[r²SCAN] tetragonal LaY3Ag2 in P4/mmm: calculated band gap = 0.00 eV